Formula & Space group & System & Method & Remark & Result \\
\hline
B1 InP & - & Ta replacing In (Ta_In), 1 in 16 & SCAN+rVV10 & doubtful: it includes the strain energy of another functional's geometry & substitution energy -0.64 eV \\
orthorhombic Rh-Pt compound RhPt₅ & Cmmm & (100) face, 9.7 Å film & r2SCAN+SOC & - & calculated VBM–CBM gap 0.00 eV \\